Y2Zr2O6ClF in R-3m | r²SCAN+rVV10 | density 5.22 g/cm³ | cohesive energy 7.10 eV/atom
perovskite calcium hafnium oxide | r²SCAN+rVV10 | density 7.03 g/cm³ | energy above competing phases -38 meV/atom | cohesive energy 7.20 eV/atom